{"compound": "LaAlIrO6", "space_group": "Cm", "method": "a learned potential, which relaxed it where DFT didn't", "MLIP equilibrium volume V0 [Å³/atom]": 11.83, "ML-potential formation energy at its own relaxed geometry [eV/atom]": -2.175, "energy above the convex hull after relaxation with a machine-learned potential alone [meV atom⁻¹]": 214}